Within PBEsol+D3, AlGa3Sb3As [Cm, no. 8] is found to have a hole effective mass (harmonic mean over directions) of 0.063 m_0.

Within AK13, Zn5Cd2MgSe8 [P3m1, no. 156] is found to have a hole effective mass (harmonic mean over directions) of 0.725 m_0.

Sr3PN [Cm, no. 8] was studied in PET-OMat-S (machine-learned potential), where its bulk modulus B equals 32 GPa.

SnIn2Te2S3 [P1, no. 1] was studied in r²SCAN (remark: doubtful), where its low-frequency dielectric constant equals 10.7.

Within r²SCAN, alpha-silver aluminate (-0.5% (0001) biaxial strain) is found to have a relative change in the (0001) interplanar spacing of 0.133 %.

AlSiCN [P3m1, no. 156] (+1.2% (0001) biaxial strain) was studied in HSE, where its calculated band gap equals 4.61 eV.

MnZn2CoSe4 [P-42m] was studied in r²SCAN (remark: doubtful: the cells may be in different spin or electronic states, so their differences needn't come from the stated change), where its volume equals 23.2 Å³/atom.

Ga5N2As3 [R3m, no. 160] (under 12 GPa pressure) was studied in MACE-MPA-0 (machine-learned potential), where its lowest zone-center optical phonon frequency (negative if imaginary) equals 31.12 1/cm.

CuTa2 [P2_1/m, no. 11] was studied in r2SCAN+SOC, where its DOS near E_F (about ±0.2 eV) equals 0.898 states/eV per atom.

VTaCSe2 [P3m1] (+0.75% biaxial strain in the (11-20) plane) was studied in rVV10 (remark: without LO-TO splitting), where its maximum zone-center phonon frequency (no LO-TO splitting) equals 558 1/cm.

In4MgAgLa [P4/mmm, no. 123] was studied in GGA-PBEsol, where its bulk modulus B equals 59 GPa.

Within DFT-LDA, Mg4Se3O [Pm-3m] (remark: doubtful: the cell and its end members may not have kept one structure) is found to have a mixing energy relative to MgO and MgSe in the Fm-3m structure of 359.0 meV per atom.

Within GGA-PBEsol, Zn3Cu2Pt [P4/mmm, no. 123] (lattice fixed to that of PtAu2Zn3) is found to have a lowest zone-center optical phonon frequency (negative if imaginary) of 49.01 1/cm.

Within AM05, AgRbGe2 [P4/mmm, no. 123] is found to have a calculated direct band gap of 0.833 eV.

Within r2SCAN+rVV10, MnNb5 [P4/mmm, no. 123] is found to have a volume of 16.6 Å³/atom.

Within r²SCAN, Al2PdPt2Zr3Mg [Amm2, no. 38] is found to have a DOS near E_F (about ±0.2 eV) of 0.462 states/eV per atom.

SrV2PdO8 [P-3] was studied in AM05, where its mean high-frequency relative permittivity equals 5.844, its static refractive index n(0) averaged over directions equals 2.417 and its extraordinary minus ordinary refractive index equals -0.284.

Within GGA-PBEsol, CuPt5Ag2 [I4/mmm, no. 139] is found to have a C44 of 92.73 GPa, a Poisson's ratio (Voigt–Reuss–Hill average) of 0.353, a polycrystalline longitudinal elastic wave velocity v_l of 4.305 km/s, a polycrystalline shear wave velocity of 2.054 km/s and a Debye temperature from elastic constants of 279.1 K.

Within BEEF-vdW, AlPdTiLi [F-43m, no. 216] is found to have a calculated direct band gap of 1.095 eV.

Within GGA-PBEsol, WRuCN [I4_1md, no. 109] (lattice fixed to that of TiWCN) is found to have a DOS near E_F (about ±0.2 eV) of 0.878 states/eV per atom.

Within r²SCAN, AlCuCo [I4mm, no. 107] (-2.4% uniaxial deformation along [110]) is found to have a DOS near E_F (about ±0.2 eV) of 0.456 states/eV per atom, an average Fermi velocity of 4.173 10⁵ m/s, a free-carrier plasma energy averaged over all directions of 4.632 eV, a mean ρ_0 × λ over crystal directions of 11.27 10⁻¹⁶ Ω m², a strain energy E_s of 4.486 meV per atom and a uniaxial tensile stress (negative in compression) of -5.107 GPa.

Ge4S5Se3 [Pm, no. 6] (lattice fixed to that of Pt4S5Se3) was studied in r2SCAN+D3(BJ), where its DOS near E_F (about ±0.4 eV) equals 0.146 states/eV per atom.

Within HSE, Ag3Rb3Sb2 [R-3m, no. 166] is found to have a calculated band gap of 1.82 eV.

LaLuCu2O2Se2 [P4mm] was studied in HSE, where its calculated band gap equals 2.13 eV.